A Ga atom (bonded to 4 O; 3.54 Å from the defect) at an O vacancy holding one H (charge -1; as H on metal; the missing O was bonded to 1 In, 1 Ga and 2 Zn; nearest metals Zn at 1.8 Å, In at 2.0 Å, Ga at 2.2 Å, Zn at 2.3 Å and In at 3.4 Å) in amorphous InGaZnO4 cooled from the melt at 270 K/ps was studied in DFT (r2SCAN) (remark: such values missed their lab check; a learned potential made the glass; it may ionize in a larger cell; metals trap two of the electrons, and in HSE06 such forms are almost never as stable as charge +1; includes a lasting rearrangement of the glass), where its ⁷¹Ga C_Q equals -23.1 MHz and its η_Q equals 0.46.